adsorbate-free Mo(110), surface Mo atom (bonded to 10 Mo, and to 2 C of the adsorbate; 0.1 Å above the adsorbate-free surface's top heavy atom; one of 2 alike) beside intact adsorbed hexafluoroacetylacetone (enol), coverage 0.89 per nm²; r²SCAN+rVV10; shortest bond length Mo-Mo: 2.63 Å; longest bond length Mo-Mo: 3.20 Å; shortest bond length Mo-C (to the adsorbate): 2.16 Å; longest bond length Mo-C (to the adsorbate): 2.43 Å